First-principles data

Compound & Space group & Theory & Result \\
\hline
Sn2NaKI6 & #146 & r2SCAN+rVV10 & average Bader charge of K 0.83 e; average Bader charge of Na 0.87 e; average Bader charge of Sn 0.99 e; average Bader charge of I -0.61 e \\
CuCo8 & #139 & r2SCAN meta-GGA & log-log slope of magnetic moment versus volume 0.44; K 203 GPa \\